First-principles data

Task: estimate the r2SCAN+rVV10 shifted to the HSE06 gap result for monoclinic C14H6CaCuN2O8 (space group P21/c).
Answer: direct optical absorption onset E_onset at 1 μm⁻¹ 3.98 eV, calculated onset–gap separation (E_onset − E_gap) 0.27 eV, direct optical absorption onset E_onset at 10 μm⁻¹ 4.91 eV, linear absorption coefficient (direct transitions, 589 nm) 0.00 per μm and ideal solar cell efficiency for a 0.5 μm thick absorber with direct absorption only 0.1 %

Task: estimate the r2SCAN shifted to the HSE06 gap + SOC result for Pb2MgBr6 (space group C2/m).
Answer: direct optical absorption onset E_onset at 1 μm⁻¹ 3.37 eV, calculated onset–gap separation (E_onset − E_gap) 0.12 eV, direct optical absorption onset E_onset at 10 μm⁻¹ 3.76 eV, linear absorption coefficient (direct transitions, 589 nm) 0.00 per μm and ideal solar cell efficiency for a 0.5 μm thick absorber with direct absorption only 1.7 %

Task: estimate the r2SCAN+rVV10 shifted to the HSE06 gap result for CsLuMgSe3 (space group Cmcm).
Answer: direct optical absorption onset E_onset at 1 μm⁻¹ 3.44 eV, calculated onset–gap separation (E_onset − E_gap) 0.10 eV, direct optical absorption onset E_onset at 10 μm⁻¹ 4.07 eV, linear absorption coefficient (direct transitions, 589 nm) 0.00 per μm and ideal solar cell efficiency for a 0.5 μm thick absorber with direct absorption only 1.4 %

Q: What does r2SCAN+U shifted to the HSE06 gap give for O3-type sodium chromite?
A: The direct optical absorption onset E_onset at 1 μm⁻¹ is 5.12 eV, the calculated onset–gap separation (E_onset − E_gap) is 0.27 eV, the direct optical absorption onset E_onset at 10 μm⁻¹ is 5.33 eV, the linear absorption coefficient (direct transitions, 589 nm) is 0.00 per μm and the ideal solar cell efficiency for a 0.5 μm thick absorber with direct absorption only is 0.0 %.

Task: estimate the r2SCAN+rVV10 shifted to the HSE06 gap result for monoclinic C12H16K2MgN12O16 (space group C2/m).
Answer: direct optical absorption onset E_onset at 1 μm⁻¹ 6.34 eV, calculated onset–gap separation (E_onset − E_gap) 0.21 eV, direct optical absorption onset E_onset at 10 μm⁻¹ 6.47 eV, linear absorption coefficient (direct transitions, 589 nm) 0.00 per μm and ideal solar cell efficiency for a 0.5 μm thick absorber with direct absorption only 0.0 %

Task: estimate the r2SCAN shifted to the HSE06 gap result for orthorhombic In3O2F5 (space group Pnma).
Answer: direct optical absorption onset E_onset at 1 μm⁻¹ 3.51 eV, calculated onset–gap separation (E_onset − E_gap) 0.41 eV, direct optical absorption onset E_onset at 10 μm⁻¹ 4.89 eV, linear absorption coefficient (direct transitions, 589 nm) 0.00 per μm and ideal solar cell efficiency for a 0.5 μm thick absorber with direct absorption only 1.1 %

Q: What does r2SCAN shifted to the HSE06 gap + SOC give for monoclinic Rb2Tl2PbBr6 (space group C2/m)?
A: The direct optical absorption onset E_onset at 1 μm⁻¹ is 3.20 eV, the calculated onset–gap separation (E_onset − E_gap) is 0.10 eV, the direct optical absorption onset E_onset at 10 μm⁻¹ is 3.38 eV, the linear absorption coefficient (direct transitions, 589 nm) is 0.00 per μm and the ideal solar cell efficiency for a 0.5 μm thick absorber with direct absorption only is 2.7 %.

Task: estimate the r2SCAN shifted to the HSE06 gap result for KBa2Ta3O10 (space group P4/mmm).
Answer: direct optical absorption onset E_onset at 1 μm⁻¹ 4.65 eV, calculated onset–gap separation (E_onset − E_gap) 1.17 eV, direct optical absorption onset E_onset at 10 μm⁻¹ 5.07 eV, linear absorption coefficient (direct transitions, 589 nm) 0.00 per μm and ideal solar cell efficiency for a 0.5 μm thick absorber with direct absorption only 0.0 %

Q: What does r2SCAN+U+rVV10 shifted to the HSE06 gap give for PbMnI4 (space group C2/m)?
A: The direct optical absorption onset E_onset at 1 μm⁻¹ is 3.55 eV, the calculated onset–gap separation (E_onset − E_gap) is 0.31 eV, the direct optical absorption onset E_onset at 10 μm⁻¹ is 3.79 eV, the linear absorption coefficient (direct transitions, 589 nm) is 0.00 per μm and the ideal solar cell efficiency for a 0.5 μm thick absorber with direct absorption only is 1.1 %.

Task: estimate the r2SCAN+rVV10 shifted to the HSE06 gap result for orthorhombic C12H8Cl2N4Ni (space group Fdd2).
Answer: direct optical absorption onset E_onset at 1 μm⁻¹ 3.92 eV, calculated onset–gap separation (E_onset − E_gap) 0.52 eV, direct optical absorption onset E_onset at 10 μm⁻¹ 4.85 eV, linear absorption coefficient (direct transitions, 589 nm) 0.00 per μm and ideal solar cell efficiency for a 0.5 μm thick absorber with direct absorption only 0.2 %

Task: estimate the r2SCAN shifted to the HSE06 gap result for trigonal AcZnPuO6 (space group P312).
Answer: direct optical absorption onset E_onset at 1 μm⁻¹ 2.90 eV, calculated onset–gap separation (E_onset − E_gap) 0.11 eV, direct optical absorption onset E_onset at 10 μm⁻¹ 3.05 eV, linear absorption coefficient (direct transitions, 589 nm) 0.00 per μm and ideal solar cell efficiency for a 0.5 μm thick absorber with direct absorption only 5.6 %

Q: What does r2SCAN+rVV10 shifted to the HSE06 gap give for triclinic C15H12ClNO5 (space group P-1)?
A: The direct optical absorption onset E_onset at 1 μm⁻¹ is 3.35 eV, the calculated onset–gap separation (E_onset − E_gap) is 0.00 eV, the direct optical absorption onset E_onset at 10 μm⁻¹ is 3.88 eV, the linear absorption coefficient (direct transitions, 589 nm) is 0.00 per μm and the ideal solar cell efficiency for a 0.5 μm thick absorber with direct absorption only is 2.0 %.